Computed values

Task: estimate the HSEsol result for an isolated sheet of NbW2S4Te2 (#8) (2-layer-thick film).
Answer: average DOS within approximately ±0.2 eV of the Fermi level 0.264 states/eV per atom

Q: What does HISS give for a neutral As vacancy (site 2 of 2) in hafnium arsenide (HfAs) (#160) (28-atom host supercell)?
A: The average DOS within approximately ±0.4 eV of the Fermi level is 0.249 states/eV per atom.

Q: What does DFT (r2SCAN) give for cobalt palladium selenide (CoPd2Se4) (#12)?
A: The average DOS within approximately ±0.4 eV of the Fermi level is 0.553 states/eV per atom, the GH is 31.46 GPa, the Hill-averaged Young's modulus is 85.34 GPa, the Pd3Se4–Co3Se4 mixing energy (C2/m endmembers as reference) is 43.03 meV/atom, the νH is 0.356 and the aggregate compressional wave velocity VP is 4.274 km/s.

Q: What does DFT-PBEsol give for Bi substituting for Ti in SnB2TiO6 (R-3) (1 in 4)?
A: The total magnetization of the cell is 1 μ_B and the largest local magnetic moment (spin contribution) is 0.206 μ_B.

Task: estimate the HSE12 result for the (001) surface of CrSbS3 (Pnma) (18.8 Å film).
Answer: electron affinity 4.0 eV

Task: estimate the DFT-PBEsol result for a neutral N vacancy (site 4 of 6) in zirconium titanium niobium nitride (Zr2Ti3NbN6) (#25) (pure-element reservoirs, 48-atom supercell).
Answer: formation energy E_f 2.7 eV

Q: What does optPBE-vdW give for a (010)-oriented surface of magnesium niobium oxide (Mg2Nb2O7) (#12) (13.1 Å thin film)?
A: The electron affinity is 3.5 eV.

Task: estimate the DFT (LDA) result for chromium indium selenide (Cr2InSe4) (#141).
Answer: average DOS within approximately ±0.4 eV of the Fermi level 0.358 states/eV per atom, spin polarisation of the electronic states near the Fermi level 30.06 % and largest local magnetic moment (spin contribution) 3.439 μ_B

Task: estimate the vdW-DF3-opt2 result for Au replacing Cu (next to 12 Cu) in intermetallic AgCu4 (#139) (substituted fraction x = 1/20).
Answer: average DOS within approximately ±0.4 eV of the Fermi level 0.278 states/eV per atom

Task: estimate the DFT (r2SCAN) result for A15 Nb3In.
Answer: average DOS within approximately ±0.4 eV of the Fermi level 1.265 states/eV per atom

Task: estimate the TPSS result for Au substituting for Ca in cubic CaSiO3 perovskite (Pm-3m) (1 in 8).
Answer: total magnetization of the cell 0.999 μ_B and largest local magnetic moment (spin contribution) 0.352 μ_B

Q: What does DFT-PBEsol give for P replacing N (site 1 of 3) in Ta2Nb4CN5 (#187) (substituted fraction x = 1/20)?
A: The energy of substitution is 3.0 eV.